Computed values

r2SCAN+rVV10//rev-vdW-DF2 run on Al(Me-amd) adsorbed on Ru(10-11), Me-amd: N,N'-dimethylacetamidinate (remark: the same calculation in rev-vdW-DF2 missed its lab check) finished: formation energy relative to Al(s), CH4(g), NH3(g) and H2(g) = 0.95 eV
r2SCAN+rVV10//rev-vdW-DF2 run on MoO(N(CH3)2) on Mo(110) (remark: the same calculation in rev-vdW-DF2 missed its lab check) finished: reaction energy of formation from solid molybdenum and the gases CH4, NH3, H2O and H2 = 0.01 eV
r²SCAN run on Cl interstitial in amorphous InGaZnO4 (cooling rate 270 K/ps), at a site where it rests at charge -1 as a chloride ion, with Cl bonded to Zn at 2.39 Å, In at 2.53 Å, Ga at 2.57 Å, Fermi level at the conduction band minimum, against ½Cl2 (remark: a learned potential made the glass; not checked against measurements; one site in one model; includes a lasting rearrangement of the glass) finished: E_f (q = -1) = -1.19 eV
rev-vdW-DF2 run on atomic H adsorbed on Rh(111) precovered with 5.1 H per nm², 1.57 nm² cell (remark: this method missed its lab check on clean surfaces) finished: formation energy w.r.t. H2 gas = -0.50 eV
optB88-vdW//rev-vdW-DF2 run on cyclo[C(CH2CH3)(O)CHCHCHCH] adsorbed on Ir(211) (remark: the same calculation in rev-vdW-DF2 missed its lab check) finished: formation energy relative to CH4(g), H2O(g) and H2(g) = 4.83 eV
RPBE//rev-vdW-DF2 run on CH3CH on MnP-type RhSi(011), Si-terminated, in the b < a < c axis setting (remark: the same calculation in rev-vdW-DF2 missed its lab check) finished: ΔE_form (ref. CH4(g) and H2(g)) = 2.11 eV
RPBE//rev-vdW-DF2 run on AlH(EtCp) adsorbed on Al/Ni-terminated NiAl(110) (remark: the same calculation in rev-vdW-DF2 missed its lab check; some starts fell apart, so it may be short-lived) finished: energy of formation from Al(s), CH4(g) and H2(g) = 7.55 eV
r²SCAN run on an interstitial O2 molecule in amorphous In-Ga-Zn oxide (In:Ga:Zn = 1:3:2), at a site beside a void where it rests at charge 0 as a triplet O2 molecule, with O bonded to no metal, and O bonded to no metal, Fermi level at the conduction band minimum, against O2 gas (remark: a learned potential made the glass; not checked against measurements, and a related check on crystals missed; without dispersion; one site in one model) finished: E_f (q = 0) = 0.59 eV, E_f (q = -1) = 0.18 eV, E_f (q = -2) = -0.78 eV